With Boltzmann equation in r2SCAN+U, we obtain for LiCo4AlO8 in F-43m (temperature: 300) a r2SCAN+U direction-averaged lattice thermal conductivity κ_L at room temperature of 76.3 W/m-K, a r2SCAN+U BTE phonon thermal conductivity κ_ph in the direction of poorest heat conduction at room temperature of 76.32 W/m-K, a ratio of maximum to minimum directional lattice thermal conductivity at room temperature from the Boltzmann transport equation with r2SCAN+U of 1.00, a mean relative phonon linewidth at room temperature (BTE, r2SCAN+U) of 0.25 % and a relative contribution of phonon coherences to the lattice thermal conductivity at room temperature (BTE, r2SCAN+U) of 0.55 %. With Boltzmann equation in r2SCAN+U, we obtain for Zn3MnO4 in Pmn21 (temperature: 300) (remark: without scattering by spins) a r2SCAN+U direction-averaged lattice thermal conductivity κ_L at room temperature of 27.6 W/m-K, a r2SCAN+U BTE phonon thermal conductivity κ_ph in the direction of poorest heat conduction at room temperature of 26.77 W/m-K and a ratio of maximum to minimum directional lattice thermal conductivity at room temperature from the Boltzmann transport equation with r2SCAN+U of 1.08. With Boltzmann equation in r2SCAN+U, we obtain for Mn2HfO6 in P-31m (temperature: 300) (remark: without scattering by spins) a r2SCAN+U direction-averaged lattice thermal conductivity κ_L at room temperature of 20.9 W/m-K, a r2SCAN+U BTE phonon thermal conductivity κ_ph in the direction of poorest heat conduction at room temperature of 18.71 W/m-K and a ratio of maximum to minimum directional lattice thermal conductivity at room temperature from the Boltzmann transport equation with r2SCAN+U of 1.17. With Boltzmann equation in r2SCAN+U, we obtain for Cu4ZnTa3O12 in R3 (temperature: 300) (remark: without scattering by spins) a r2SCAN+U direction-averaged lattice thermal conductivity κ_L at room temperature of 2.57 W/m-K, a r2SCAN+U BTE phonon thermal conductivity κ_ph in the direction of poorest heat conduction at room temperature of 2.44 W/m-K and a ratio of maximum to minimum directional lattice thermal conductivity at room temperature from the Boltzmann transport equation with r2SCAN+U of 1.15. Calculations on Li2ZnTiO4 in I-42m (temperature: 300) with Boltzmann equation in r2SCAN+U yield a r2SCAN+U direction-averaged lattice thermal conductivity κ_L at room temperature of 19.1 W/m-K, a r2SCAN+U BTE phonon thermal conductivity κ_ph in the direction of poorest heat conduction at room temperature of 12.83 W/m-K, a ratio of maximum to minimum directional lattice thermal conductivity at room temperature from the Boltzmann transport equation with r2SCAN+U of 1.73, a mean relative phonon linewidth at room temperature (BTE, r2SCAN+U) of 0.98 % and a relative contribution of phonon coherences to the lattice thermal conductivity at room temperature (BTE, r2SCAN+U) of 1.23 %. With Boltzmann equation in r2SCAN+U, we obtain for Cu2PdO3 in Cccm (temperature: 300) (remark: without scattering by spins) a r2SCAN+U direction-averaged lattice thermal conductivity κ_L at room temperature of 51.2 W/m-K, a r2SCAN+U BTE phonon thermal conductivity κ_ph in the direction of poorest heat conduction at room temperature of 44.56 W/m-K and a ratio of maximum to minimum directional lattice thermal conductivity at room temperature from the Boltzmann transport equation with r2SCAN+U of 1.33. With Boltzmann equation in r2SCAN+U, we obtain for Mg3Ni4O8 in R-3m (temperature: 300) (remark: without scattering by spins) a r2SCAN+U direction-averaged lattice thermal conductivity κ_L at room temperature of 14.5 W/m-K, a r2SCAN+U BTE phonon thermal conductivity κ_ph in the direction of poorest heat conduction at room temperature of 14.11 W/m-K and a ratio of maximum to minimum directional lattice thermal conductivity at room temperature from the Boltzmann transport equation with r2SCAN+U of 1.04. Calculations on Mg4VO5 in R-3m (temperature: 300) with Boltzmann equation in r2SCAN+U (remark: without scattering by spins) yield a r2SCAN+U direction-averaged lattice thermal conductivity κ_L at room temperature of 26.2 W/m-K, a r2SCAN+U BTE phonon thermal conductivity κ_ph in the direction of poorest heat conduction at room temperature of 17.91 W/m-K and a ratio of maximum to minimum directional lattice thermal conductivity at room temperature from the Boltzmann transport equation with r2SCAN+U of 1.70. Calculations on Zn2Ni11O13 in Immm with Boltzmann equation in r2SCAN+U (remark: without scattering by spins) yield a r2SCAN+U direction-averaged lattice thermal conductivity κ_L at room temperature of 23.3 W/m-K. With Boltzmann equation in r2SCAN+U, we obtain for LiMoO2 in R-3m (temperature: 300) (remark: without scattering by spins) a r2SCAN+U direction-averaged lattice thermal conductivity κ_L at room temperature of 6.80 W/m-K, a r2SCAN+U BTE phonon thermal conductivity κ_ph in the direction of poorest heat conduction at room temperature of 4.34 W/m-K and a ratio of maximum to minimum directional lattice thermal conductivity at room temperature from the Boltzmann transport equation with r2SCAN+U of 1.84. With Boltzmann equation in r2SCAN+U, we obtain for K2Cu3(SeO3)4 in P-1 (temperature: 300) (remark: without scattering by spins) a r2SCAN+U direction-averaged lattice thermal conductivity κ_L at room temperature of 0.78 W/m-K, a r2SCAN+U BTE phonon thermal conductivity κ_ph in the direction of poorest heat conduction at room temperature of 0.49 W/m-K and a ratio of maximum to minimum directional lattice thermal conductivity at room temperature from the Boltzmann transport equation with r2SCAN+U of 2.33. Calculations on O3-LiCrO2 (temperature: 300) with Boltzmann equation in r2SCAN+U (remark: without scattering by spins) yield a r2SCAN+U direction-averaged lattice thermal conductivity κ_L at room temperature of 15.2 W/m-K, a r2SCAN+U BTE phonon thermal conductivity κ_ph in the direction of poorest heat conduction at room temperature of 5.29 W/m-K and a ratio of maximum to minimum directional lattice thermal conductivity at room temperature from the Boltzmann transport equation with r2SCAN+U of 3.80. Calculations on Cu3TiTa3O11 in R-3c (temperature: 300) with Boltzmann equation in r2SCAN+U yield a r2SCAN+U direction-averaged lattice thermal conductivity κ_L at room temperature of 1.72 W/m-K, a r2SCAN+U BTE phonon thermal conductivity κ_ph in the direction of poorest heat conduction at room temperature of 1.61 W/m-K, a ratio of maximum to minimum directional lattice thermal conductivity at room temperature from the Boltzmann transport equation with r2SCAN+U of 1.20, a mean fractional phonon linewidth ⟨Γ/ω⟩ at room temperature from r²SCAN+U of 6.3 % and a relative contribution of phonon coherences to the lattice thermal conductivity at room temperature (BTE, r2SCAN+U) of 44.49 %. Calculations on WBO4 in I41/amd (temperature: 300) with Boltzmann equation in r2SCAN+U (remark: without scattering by spins) yield a r2SCAN+U direction-averaged lattice thermal conductivity κ_L at room temperature of 45.6 W/m-K, a r2SCAN+U BTE phonon thermal conductivity κ_ph in the direction of poorest heat conduction at room temperature of 39.42 W/m-K and a ratio of maximum to minimum directional lattice thermal conductivity at room temperature from the Boltzmann transport equation with r2SCAN+U of 1.47. Calculations on BaNi7Al4Ti2O18 in P-1 (temperature: 300) with Boltzmann equation in r2SCAN+U (remark: without scattering by spins) yield a r2SCAN+U direction-averaged lattice thermal conductivity κ_L at room temperature of 4.11 W/m-K, a r2SCAN+U BTE phonon thermal conductivity κ_ph in the direction of poorest heat conduction at room temperature of 3.71 W/m-K and a ratio of maximum to minimum directional lattice thermal conductivity at room temperature from the Boltzmann transport equation with r2SCAN+U of 1.21. With Boltzmann equation in r2SCAN+U, we obtain for Cs3NiO3 in P21/c (temperature: 300) (remark: without scattering by spins) a r2SCAN+U direction-averaged lattice thermal conductivity κ_L at room temperature of 0.49 W/m-K, a r2SCAN+U BTE phonon thermal conductivity κ_ph in the direction of poorest heat conduction at room temperature of 0.43 W/m-K and a ratio of maximum to minimum directional lattice thermal conductivity at room temperature from the Boltzmann transport equation with r2SCAN+U of 1.38. With Boltzmann equation in r2SCAN+U, we obtain for LaVO4 in P21/c (temperature: 300) a r2SCAN+U direction-averaged lattice thermal conductivity κ_L at room temperature of 2.20 W/m-K, a r2SCAN+U BTE phonon thermal conductivity κ_ph in the direction of poorest heat conduction at room temperature of 1.93 W/m-K, a ratio of maximum to minimum directional lattice thermal conductivity at room temperature from the Boltzmann transport equation with r2SCAN+U of 1.32, a mean fractional phonon linewidth ⟨Γ/ω⟩ at room temperature from r²SCAN+U of 3.1 % and a relative contribution of phonon coherences to the lattice thermal conductivity at room temperature (BTE, r2SCAN+U) of 19.46 %. Calculations on MnGe2O6 in P42/mnm (temperature: 300) with Boltzmann equation in r2SCAN+U (remark: without scattering by spins) yield a r2SCAN+U direction-averaged lattice thermal conductivity κ_L at room temperature of 37.5 W/m-K, a r2SCAN+U BTE phonon thermal conductivity κ_ph in the direction of poorest heat conduction at room temperature of 33.03 W/m-K and a ratio of maximum to minimum directional lattice thermal conductivity at room temperature from the Boltzmann transport equation with r2SCAN+U of 1.40. With Boltzmann equation in r2SCAN+U, we obtain for brownmillerite La2Co2O5 (temperature: 300) (remark: without scattering by spins) a r2SCAN+U direction-averaged lattice thermal conductivity κ_L at room temperature of 2.10 W/m-K, a r2SCAN+U BTE phonon thermal conductivity κ_ph in the direction of poorest heat conduction at room temperature of 1.81 W/m-K and a ratio of maximum to minimum directional lattice thermal conductivity at room temperature from the Boltzmann transport equation with r2SCAN+U of 1.33. Calculations on CrWO4 in Cmmm (temperature: 300) with Boltzmann equation in r2SCAN+U (remark: without scattering by spins) yield a r2SCAN+U direction-averaged lattice thermal conductivity κ_L at room temperature of 40.5 W/m-K, a r2SCAN+U BTE phonon thermal conductivity κ_ph in the direction of poorest heat conduction at room temperature of 28.17 W/m-K and a ratio of maximum to minimum directional lattice thermal conductivity at room temperature from the Boltzmann transport equation with r2SCAN+U of 2.25. Calculations on NiMn(BO3)2 in R-3 (temperature: 300) with Boltzmann equation in r2SCAN+U (remark: without scattering by spins) yield a r2SCAN+U direction-averaged lattice thermal conductivity κ_L at room temperature of 23.9 W/m-K, a r2SCAN+U BTE phonon thermal conductivity κ_ph in the direction of poorest heat conduction at room temperature of 18.73 W/m-K and a ratio of maximum to minimum directional lattice thermal conductivity at room temperature from the Boltzmann transport equation with r2SCAN+U of 1.42. With Boltzmann equation in r2SCAN+U, we obtain for CuZnVO4 in R3 (temperature: 300) a r2SCAN+U direction-averaged lattice thermal conductivity κ_L at room temperature of 1.02 W/m-K, a r2SCAN+U BTE phonon thermal conductivity κ_ph in the direction of poorest heat conduction at room temperature of 0.90 W/m-K, a ratio of maximum to minimum directional lattice thermal conductivity at room temperature from the Boltzmann transport equation with r2SCAN+U of 1.40, a mean relative phonon linewidth at room temperature (BTE, r2SCAN+U) of 5.66 % and a relative contribution of phonon coherences to the lattice thermal conductivity at room temperature (BTE, r2SCAN+U) of 40.05 %. Calculations on ScCm7Mo6O30 in R-3 (temperature: 300) with Boltzmann equation in r2SCAN+U (remark: without scattering by spins) yield a r2SCAN+U direction-averaged lattice thermal conductivity κ_L at room temperature of 1.36 W/m-K, a r2SCAN+U BTE phonon thermal conductivity κ_ph in the direction of poorest heat conduction at room temperature of 1.30 W/m-K and a ratio of maximum to minimum directional lattice thermal conductivity at room temperature from the Boltzmann transport equation with r2SCAN+U of 1.12. Calculations on Al2WO6 in P42/mnm (temperature: 300) with Boltzmann equation in r2SCAN+U yield a r2SCAN+U direction-averaged lattice thermal conductivity κ_L at room temperature of 15.3 W/m-K, a r2SCAN+U BTE phonon thermal conductivity κ_ph in the direction of poorest heat conduction at room temperature of 14.43 W/m-K, a ratio of maximum to minimum directional lattice thermal conductivity at room temperature from the Boltzmann transport equation with r2SCAN+U of 1.09, a mean relative phonon linewidth at room temperature (BTE, r2SCAN+U) of 1.30 % and a relative contribution of phonon coherences to the lattice thermal conductivity at room temperature (BTE, r2SCAN+U) of 4.00 %.